Simulation summary

With LAK with a full core hole on r2SCAN geometries, we obtain for an O atom (neighbours Ga at 1.88 Å (which has 4 O), Ga at 1.88 Å (5 O), In at 2.20 Å (5 O); 2.26 Å from the defect) at an O vacancy (charge +2; the missing O was bonded to 2 In and 2 Ga; nearest metals In at 2.0 Å, Ga at 2.3 Å, Ga at 2.4 Å, In at 2.5 Å and In at 3.5 Å) in amorphous In-Ga oxide (In:Ga = 1:2) (1 eV broadening, energy scale calibrated to ZnO's measured peak) (remark: such values missed their lab check; a learned potential made the glass) an oxygen K-edge photoabsorption onset (defined by σ reaching 0.25 Mb) of 532.12 eV, an intensity-weighted mean energy of the O K-edge absorption (528–548 eV) of 539.01 eV, a position of the 1st of 4 absorption peaks at the O K edge of 534.1 eV, an O K-edge XAS peak position (peak 2 of 4) of 535.8 eV, a hν at O K-edge XAS peak 3 of 4 of 539.0 eV and an O K-edge XAS peak position (4th of 4 peaks) of 546.2 eV.

With r2SCAN+rVV10, we obtain for a surface Hf atom (bonded to 6 O, and to F of the adsorbate; 1.3 Å below the adsorbate-free surface's top heavy atom; one of 4 alike) beside the adsorbed product of the step WF6 → WF5* + F* on clean (-111) face of HfO2 in the monoclinic phase (adsorbed at a surface density of 0.76 × 10¹⁴ per cm²) (remark: the product may have lower forms) a Hf-O bond length (min) of 2.04 Å, a longest Hf-O bond distance of 2.19 Å and a d(Hf–F_ads) of 2.07 Å.

With r2SCAN+rVV10 with HSE06 band edges, we obtain for a substitutional tungsten impurity at the cadmium site in ordered Mg0.75Cd0.25Te (P-43m) (ordered alloy) (remark: such peaks were too low in GaN) an emission maximum assuming radiative electron capture by a center of charge +2 of 1.41 eV.

With HSE06 on r2SCAN geometries, we obtain for an O atom (bonded to 3 Ga; 2.53 Å from the defect) at interstitial H (charge -1; as H on metal; nearest metals Ga at 1.7 Å, In at 1.9 Å, Ga at 2.9 Å, Ga at 3.0 Å and In at 3.5 Å) in amorphous In-Ga oxide (In:Ga = 1:1) (remark: such values missed their lab check; a learned potential made the glass; usually not the lowest form at this charge) a ¹⁷O quadrupolar coupling constant C_Q of 5.06 MHz.